First-principles data

| Crystal | Symmetry | Case | Functional | Remark | Result |
|---|---|---|---|---|---|
| gamma''-NbNi3 | I4/mmm | +1% [110] uniaxial strain | SG4 | - | calculated band gap 0.00 eV |
| Ca5MgGe2O2 | Imm2 | - | r2SCAN | - | heat of formation -1.64 eV atom⁻¹ |
| NaLi2LaP2 | P-3m1 | - | PBEsol | - | bulk elastic modulus 53 GPa |
| Ru8Ga | I4/mmm | - | SevenNet-l3i5 (machine-learned potential) | - | bulk elastic modulus 290 GPa |
| Ta2RuAl3 | P63/mmc | - | MS1 | - | density of states within about 0.4 eV of the Fermi energy 0.620 states/eV per atom |
| Rb2KBr3 | P-3m1 | - | r2SCAN | - | heat of formation -2.08 eV atom⁻¹ |
| Cu3VSe3Te | R3m | - | LDA+U | - | calculated lowest direct bandgap 1.239 eV |
| Zn3AsClI2 | Pm | - | r2SCAN | - | average bond length from Zn to its 4 closest atoms 2.550 angstrom |
| CsKS2 | Imm2 | fixed CsRbS2 cell | M05-2X | - | calculated band gap 4.87 eV |
| Sn2TiTe6 | P-3m1 | - | rVV10 | - | calculated band gap 0.00 eV |
| Ni3Au2Bi | P-6m2 | - | BEEF-vdW | without LO-TO splitting | highest-frequency Γ mode without LO–TO splitting 221 cm⁻¹ |
| Hf2N2O | I4/mmm | - | PBEsol | doubtful: two programs disagree under PBEsol | isotropically averaged linear thermal expansion coefficient (TEC) at 300 K 0.535 ×10⁻⁶ K⁻¹; heat-capacity-weighted average of the mode Grüneisen parameters at 300 K 0.149 |
| Ti2Cr | Cmcm | -0.5% (001) biaxial strain | SevenNet-l3i5 (machine-learned potential) | without LO-TO splitting | highest-frequency Γ mode without LO–TO splitting 256 cm⁻¹ |
| L12 ZrPt3 | Pm-3m | +0.75% biaxial strain in the (001) plane | EAM (force field) | - | min. optical phonon freq. at Γ (imag. as negative) 65.93 cm⁻¹ |
| CuAlSn2O6 | R3 | - | LDA | without LO-TO splitting | highest-frequency Γ mode without LO–TO splitting 642 cm⁻¹ |
| BNbO4 | I-4 | - | PET-OMat-S (machine-learned potential) | - | min. optical phonon freq. at Γ (imag. as negative) 40.71 cm⁻¹ |